r2SCAN+rVV10 gives cubic Y2Ti2O7 (110)/cubic ScNiSb (110) a separation work of 1.14 J/m^2 and a shortest film–substrate distance of 1.94 Å.
r2SCAN+rVV10 gives a vertical GeS/MoS2 heterostructure of monolayers an interlayer binding energy of 18.46 meV Å⁻², an interlayer spacing of 3.261 Å and an interfacial dipole of -0.069 eV.
r2SCAN gives amorphous HfO2 covered by largely disordered IrY (remark: a learned potential made the glass; this method failed its lab check) a WF_eff of 3.614 eV.
r2SCAN+rVV10 with HSE06 band edges gives AuCu3-type TmIn3 (110) on an orthorhombic SrHfO3 (001) substrate (remark: this method failed a lab check: a barrier's change between two metals on one substrate; 4f levels left out) an n-SBH of 1.19 eV and a p-SBH of 4.56 eV.